At the r²SCAN+U+rVV10 level, CsFe<sub>2</sub>Cl<sub>7</sub> (No. 139) shows a largest local moment of 3.85 μB, a magnetisation μ<sub>0M</sub> of 0.00 T and an energy of the lowest non-ferromagnetic order relative to the ferromagnetic state of -140.7 meV per magnetic atom.
According to r2SCAN meta-GGA, V<sub>3</sub>MnOs<sub>2</sub>Be<sub>2</sub> (No. 5) has a largest local moment of 2.22 μB, a magnetisation μ<sub>0M</sub> of 0.08 T and a magnitude of the spin polarisation P at the Fermi energy of 2 %.